Calculated properties

RS-DDH run on USeO₅ in P2₁/m, S dopant on an O site (S_O) (site 1 of 3), 1/20 substitution finished: calculated widest band gap in the vicinity of the Fermi level = 3.860 eV, calculated occupied-unoccupied gap = 3.860 eV
HSEsol run on Ta₂MoPd(1 1 0) surface in P4/mmm, t_film = 9.1 Å finished: calculated bandgap = 0.0 eV
DFT (PBEsol) run on MgZn3Se2S2 in Cmm2 finished: bulk modulus B = 66 GPa
DFT-LDA run on SnSi2 in P2/m, neutral Si vacancy (site 4 of 4), 24-atom cell, Si-rich (remark: doubtful: it includes the strain energy of another functional's geometry) finished: ΔEf = 1.4 eV
DFT (PBEsol) run on fluorite-type AuIn₂ (remark: doubtful) finished: average DOS within approximately ±0.4 eV of the Fermi level = 0.310 states/eV per atom
HSE06 hybrid DFT run on Ca₃SiO in Imma, Se dopant on a Si site (Se_Si), 1/6 substitution finished: substitutional energy = -0.4 eV
MACE-MPA-0 (machine-learned potential) run on PbSnSeTe in Pmm2, neutral Sn vacancy (next to 4 Se and 2 Te), 32-atom cell, from the pure elements finished: ΔEf = 0.8 eV
DFT (PBEsol) run on VTiSi₄(1 1 0) surface in F222, t_film = 6.0 Å finished: surface formation energy = 2.6 J/m2
r2SCAN meta-GGA run on NbRu₆Al₅(0 0 1) surface in Immm, t_film = 6.4 Å finished: workfunction = 4.7 eV
r²SCAN+rVV10 run on MgNi₂H₃(1 1 0) surface in Cmce, t_film = 9.9 Å finished: average DOS within approximately ±0.2 eV of the Fermi level = 0.249 states/eV per atom
DFT (PBEsol) run on TaTiSi₂(112̄0) surface in R3̄m, t_film = 7.1 Å finished: average DOS within approximately ±0.2 eV of the Fermi level = 0.773 states/eV per atom
rigid-ion Morse (force field) run on Zn₄SiGeO₈ in I4̄ finished: bulk modulus B = 137 GPa